compound	symmetry	system	method	remark	result	observed
InGaSb2Se2Te4	Pm	-	rVV10	-	volume per atom 30.4 Å3/atom	-
BeTe	P-3m1, no. 164	-	HSE06+D3	-	calculated smallest direct gap 3.460 eV	BeTe (F-43m): smallest direct gap = 4.1 eV (298 K)
MgAg5	P-62m	-	PBEsol	-	bulk resistivity × MFP, c direction 9.130 10⁻¹⁶ Ω m²	-
ZrSnSe3Te	P3m1, no. 156	-	rVV10	-	min. optical phonon freq. at Γ (imag. as negative) 18.72 cm^-1	-
HfTaPt10	C2/m	-2% biaxial strain in the (001) plane	PBEsol	-	calculated band gap Eg 0.00 eV	-
YNbO4	C2/m, no. 12	-	PBEsol	doubtful	directionally averaged hole effective mass (harmonic mean) 8.273 m0	-
ordered KCsS0.5Se0.5	P4mm, no. 99	-	r²SCAN	-	median optical transition energy 5.697 eV	-
InNbCu4	F-43m, no. 216	-	vdW-DF-cx	doubtful: a missing or small moment may come from starting with too little spin, or none	formation energy 0.11 eV/atom	-
Cu8SeO3	F-43m, no. 216	-	HSE06	doubtful: the cell and its end members may not have kept one structure	alloy formation enthalpy from the Pn-3m parent compounds Cu2O and Cu2Se 98.10 meV per atom	-
2H-TaSe2	P63/mmc	-	TM	-	density of states within about 0.2 eV of the Fermi energy 0.805 states/eV per atom	-
InGa6P7	R3m, no. 160	(0001) biaxial strain, ε = -1%	MACE-MPA-0 (machine-learned potential)	-	ΔE vs. the undeformed cell 2.154 meV per atom; average in-plane stress (tensile positive) -1.610 GPa	-
LiNiTe2	R-3m, no. 166	-	AM05	-	volume per atom 20.9 Å3/atom	-